Computed values

Formula & Symmetry & Case & Theory & Result \\
\hline
kagome LuMn6Sn6 & P6/mmm & +2% biaxial strain in the (0001) plane, other dimensions held & DFT-PBE & average nearest-neighbour interatomic distance 2.779 Å; minimum distance from Lu to its nearest neighbors 2.976 Å; longest Lu–neighbour distance in the first coordination sphere 3.550 Å \\
SnCu3Hf4O12 & Im-3, #204 & - & MACE-MPA-0 (machine-learned potential) & polycrystalline shear modulus in the Voigt-Reuss-Hill approximation 87.45 GPa; VRH Young's modulus 228.1 GPa; single-crystal elastic constant C11 349.7 GPa; single-crystal elastic constant C12 116.3 GPa; single-crystal elastic constant C44 72.00 GPa; VRH Poisson's ratio 0.304 \\